- CaCu4Sn2 (I4/mcm, no. 140): r2SCAN, for the best-conducting or the mean polarisation (remark: above a zero of ε1 at 1.49 eV that is too damped to count) lowest plasmon resonance energy (max-conductivity or avg. polarization) 13.40 eV
- RbK2Bi (P6_3/mmc, no. 194): r2SCAN+rVV10 enthalpy of formation -0.48 eV/atom
- BaTi2O5 (BT2) (Pnma, no. 62): r2SCAN+rVV10 net magnetic moment μ 0.00 μB per atom
- cristobalite-type boron arsenate (I-4, no. 82): hybrid DFT (HSE06) net magnetic moment μ 0.00 μB per atom
- anti-K2NiF4-type Ca4Sb2O: hybrid DFT (HSE06) calculated band gap Eg 1.56 eV
- beta-gallium oxide hydroxide: hybrid DFT (HSE06) calculated band gap Eg 5.30 eV [experiment: GaO(OH) (α, orthorhombic, Pnma): optical gap = 5.27 eV (direct allowed, sol-gel film on quartz annealed at 300 C, UV-VIS absorption)]
- Li4ZnSb2 (R3m, no. 160): r2SCAN+rVV10 mean atomic volume 18.9 Å3/atom
- LiAuIn4 (P4/nbm): DFT (r2SCAN) hyperbolic window width ΔE 0.00 eV, CIELAB chroma 1, color coordinate L* 92, redness (a*) 0.00, CIE b* 1, lowest principal plasma energy 6.53 eV